Simulation summary

Crystal	Case	Theory	Remark	Result
an In vacancy near the interface of Al2O3 on In-terminated InP(001)	0.2 Å into the InP from interface 1, the upper cation-terminated (001) face of InP against Al2O3, at a site bonded to 3 O + 2 P	HISS	one site in one model; a metastable level in HSE06; the defect moves or rebonds away from this site; includes a wider rearrangement of the stack; the same calculation in HSE06 missed its lab check	(+2/+1) charge transition level above the VBM of InP 0.19 eV
otherwise H-covered Ge(110)	reaction Si3H8(g) → Si3H7* + H* (dissociative adsorption) at two bonded surface atoms (bare Ge and bare Ge), 1.36 nm² cell	transition-state theory on HSE06-D3(BJ)//r2SCAN+rVV10 with a ωB97M-V cluster correction	r2SCAN+rVV10 missed its lab check on barriers; a lower path may exist	log rate (base 10, s⁻¹ per free site) with the gas at 1 Torr as the initial state, at 300 °C -3.4; log rate (base 10, s⁻¹ per free site) with the gas at 1 Torr as the initial state, at 400 °C -2.8; log rate (base 10, s⁻¹ per free site) with the gas at 1 Torr as the initial state, at 500 °C -2.4; log10 of the rate constant in s⁻¹ from the adsorbed state at 300 °C 3.1; log10 of the rate constant in s⁻¹ from the adsorbed state at 400 °C 4.5; log10 of the rate constant in s⁻¹ from the adsorbed state at 500 °C 5.4
SiH₂Cl₂* → SiH₂Cl* + Cl* on δ-Ni₂Si(100) (b < a < c), Ni-terminated, 13.4 Si nm⁻² precoverage	supercell area of 1.05 nm²	optB88-vdW//rev-vdW-DF2	the same calculation in rev-vdW-DF2 missed its lab check on clean surfaces' barriers; the surface itself rearranges	activation barrier relative to the adsorbed reactant 0.44 eV; transition-state energy relative to the separately adsorbed products 1.71 eV; transition-state level on the energy profile, with the gas-phase reactant as zero -0.07 eV
bare AlN(112̄0)	reaction B(C2H5)3(g) → B(C2H5)2* + C2H5* (dissociative adsorption; B(C2H5)2 goes to the N atom and C2H5 to the Al atom) at two bonded surface atoms (bare Al and bare N), cell area 1.07 nm²	r2SCAN+rVV10	charges from the smooth valence density	q_Bader of the atoms that came from the gas, at the transition state -0.09 e; total atomic charge from Bader analysis of the atoms that came from the gas, products adsorbed -0.10 e